DFT results

Pr<sub>3</sub>P<sub>2</sub>(0 0 1) surface [C2/m, No. 12] by r2SCAN+D4 -> surface energy 1.00 J/m2
Cu<sub>4</sub>Ce<sub>3</sub>Ge<sub>4</sub> [Immm, No. 71] by r²SCAN (remark: the magnetic order is undecided) -> largest atomic moment 0.83 μB, magnetisation 0.00 T, size of the spin polarisation at Fermi level 0.00 %
TiVC [Pnma] by r²SCAN -> net moment 0.00 μB/atom
HfZr2N4 [Pnma] by HSE -> computed band gap 0.57 eV